Simulation summary

crystal  system  method  remark  lowest-energy charge state throughout the 4H-SiC gap [e]
O vacancy near the nitrided SiO2/4H-SiC interface (polar faces)  in amorphous SiO2, 0.9 Å from interface 1 (nitrided SiO2 on Si-face 4H-SiC(0001)), site bonded to 2 Si  r2SCAN  one site in one model; shallow levels aren't counted  0.00